When Sc4TlIn3Se8 (space group #166) is calculated with hybrid DFT (HSE06), the enthalpy of mixing ΔH_mix from the R-3m end members ScInSe2 and ScTlSe2 is 0.552 meV atom⁻¹.